First-principles data

compound  case  functional  remark  ¹¹⁵In NMR quadrupolar coupling parameter C_Q [MHz]
amorphous ternary oxide containing indium and zinc in a mole ratio of 5 to 1  In atom (bonded to 5 O at 2.06 to 2.25 Å), non-defective cell, melt-quench realization 7  HSE06 on r2SCAN geometries  such values missed their lab check, which had only other elements; a learned potential made the glass  -260
amorphous ternary oxide containing indium and gallium in a mole ratio of 2 to 1  In atom (bonded to 5 O at 2.09 to 2.22 Å), non-defective cell, melt-quench realization 4  HSE06 on r2SCAN geometries  such values missed their lab check, which had only other elements; a learned potential made the glass  137